Simulation summary

When Ga4Au4Sr3 (Immm) is calculated with r²SCAN, the nearest-neighbour bond length d(Au–Ga) is 2.55 angstrom, the nearest-neighbour bond length d(Sr–Au) is 3.34 angstrom and the nearest-neighbour bond length d(Sr–Ga) is 3.41 angstrom. When PdIrRh (Pmmn) is calculated with r²SCAN, the electric field gradient Vzz at Rh is -0.79 ×10²¹ V/m², the EFG asymmetry (Rh) is 0.52, the electric field gradient Vzz at Pd is 1.70 ×10²¹ V/m², the EFG asymmetry (Pd) is 0.43, the magnitude of CQ(Pd) is 27.2 MHz and the highest nuclear quadrupole resonance frequency of palladium is 7.89 MHz. We ran r²SCAN on RuCdRa2O6 (Fm-3m) and found that its maximum sphere-projected spin moment is 1.06 μ_B. When NpBiSrO6 (P-31c) is calculated with r²SCAN, the mean atoms-in-molecules (AIM) basin volume for Sr is 18.3 Å³, the mean atoms-in-molecules (AIM) basin volume for Bi is 18.8 Å³, the mean atoms-in-molecules (AIM) basin volume for Np is 13.4 Å³ and the mean atoms-in-molecules (AIM) basin volume for O is 16.5 Å³. When C16H20Co3N14O12 (P-1) is calculated with HSE06, the theoretical direct gap Eg^dir is 2.79 eV. We ran r²SCAN on scheelite-type VErO4 and found that its electron DOS effective mass is 3.2 m0, its NC (300 K) is 1.5e+20 cm⁻³, its energy offset of the second conduction band from the first is 0.01 eV, its hole effective mass is 2.9 m0, its mdh* is 5.8 m0 and its effective density of states at the valence band edge at 300 K is 3.5e+20 cm⁻³. When YGe (Cmcm) is calculated with r²SCAN, the avg. Bader charge (Y) is 1.51 e and the avg. Bader charge (Ge) is -1.51 e. We ran r²SCAN on PtRbGe2 (Cmcm) and found that its ρλ product along the least favorable axis is 49.5 ×10⁻¹⁶ Ω m². We ran r²SCAN on FeTi3C (Cmcm) and found that its maximum sphere-projected spin moment is 2.18 μ_B. We ran r²SCAN on Sr2CuTe2F2 (P-4m2) and found that its R at λ = 450 nm is 13 %, its R at λ = 550 nm is 13 %, its R at λ = 633 nm is 8 % and its R at λ = 650 nm is 7 %. We ran r²SCAN on Sn6Fe4Y (I-42m) and found that its Y atomic magnetic moment μ(Y) is -0.06 μ_B and its Fe atomic magnetic moment μ(Fe) is 2.54 μ_B. We ran r²SCAN on In3Pd2Ba (Cmcm) and found that its magnitude of CQ(Pd) is 65.4 MHz and its highest nuclear quadrupole resonance frequency of palladium is 18.8 MHz.